crystal  space group  case  method  remark  result
Fe₃Ir  P6₃/mmc  -  the RPA on two polymorphs (on r²SCAN's orbitals)  -  energy above the other polymorph in the random phase approximation 86 meV/atom
CuZn7Ni8O16  C2/m  -  HSE06  -  formation energy -1.38 eV atom⁻¹
AgMg₂AlS₄  I-42m  -  r²SCAN+rVV10  -  calculated density 2.98 g/cm³; energy relative to competing phases 24 meV/atom; energy of cohesion 4.13 eV atom⁻¹
L12 Ag₃Au  Pm-3m  (111) facet  r2SCAN  -  electron work function 4.53 eV
HfZr₂Bi₃  Cmcm  -  r2SCAN  -  volume per atom 25.1 Å³ per atom
Ti₅NbMn₄  P4/mmm  NM calculation  r2SCAN  -  calculated density 6.57 g/cm³; energy of cohesion 4.31 eV atom⁻¹; DOS(E_F) 0.972 per eV per atom
Mg₂ZnAs₂  P3m1  -  r²SCAN+rVV10  -  volume per atom 19.7 Å³ per atom
Cs6Mn3Cl14  P3  -  r²SCANh  -  calculated band gap 1.32 eV
gamma-InSe  -  scheme: MBD-FI, parts: layers  HSE06+TS (on r²SCAN+rVV10's structures)  -  interlayer binding energy at the HSE06+TS level 18.4 meV/Å^2
AgGaTeS  Cc  -  r²SCAN+rVV10  -  bulk modulus B 58 GPa
Cu2SnTeS2  Cmc21  -  HSE06  -  calculated direct band gap 0.71 eV; bandgap calculated with spin–orbit coupling (SOC) 0.68 eV
HfZr3O  R-3  (10-11) surface  r2SCAN  -  γ_surf 2.03 J/m²
Ag₂MgSnS₄  I-4  -  r²SCAN+rVV10  -  total magnetic moment per atom 0.00 μB per atom
EuPd₂Si₂  I4/mmm  -  r2SCAN  -  total magnetic moment per atom 0.00 μB per atom
La2Pd3Al2  Cmcm  neutral Pd vacancy, Pd-rich  r2SCAN  -  E_f 1.70 eV
GeTe₂  Fdd2  -  r²SCAN+rVV10  -  bulk modulus B 18 GPa
ZrNi₄P₂  P4₂/mnm  -  r2SCAN  -  total magnetic moment per atom 0.00 μB per atom
In₂GeSe  P2₁/m  -  r²SCAN+rVV10  -  formation energy -0.19 eV atom⁻¹
Ca3Ni8Pt  R-3m  -  r2SCAN  the magnetic order is undecided  total magnetic moment per atom 0.27 μB per atom
Cu3Au-type Pt₃Sn  -  (211) facet  r2SCAN  -  γ_surf 1.57 J/m²
V₄SiC₂  Cmcm  neutral C vacancy, C-rich limit  r2SCAN  -  E_f 1.78 eV
CsYS4  P4/nbm  (001) surface  r²SCAN+rVV10  -  ionization energy 0.96 eV
Sr₂GaIrO₆  C2/m  -  r2SCAN  -  volume per atom 11.9 Å³ per atom
Ta₃Sn  Pm-3n  (321) facet  r2SCAN  -  γ_surf 2.20 J/m²
TiSn₉O₂₀  C2/m  -  r2SCAN  -  volume per atom 11.9 Å³ per atom
N₆SO₂  C2/c  -  r²SCAN+rVV10  -  rigidity modulus 5 GPa; E 13 GPa
CaNiSi  Pnma  (101) facet, slab: large  BEEF-vdW, on RPBE's structures  -  C adsorption energy (BEEF-vdW) 2.33 eV; O adsorption energy (BEEF-vdW) -1.97 eV; ΔE_C* − ΔE_O* from BEEF-vdW 4.30 eV
NbP  I4₁md  (107) facet  PBEsol  -  γ_surf 2.58 J/m²
leucite-type KGaSi₂O₆  -  -  r²SCAN+rVV10  -  volume per atom 14.7 Å³ per atom
TaMnGe  P-62m  -  r2SCAN  -  formation energy -0.33 eV atom⁻¹
Tl2HgSnSe4  I-42m  -  an optimally tuned hybrid (PBE-based, with a spin-orbit correction)  -  excess of the minimum direct energy gap over E_g as predicted by the optimally tuned hybrid 0.00 eV
orthorhombic Ni₃(AsO₄)₂  -  (131) facet  r²SCAN+U  -  ionization energy 6.93 eV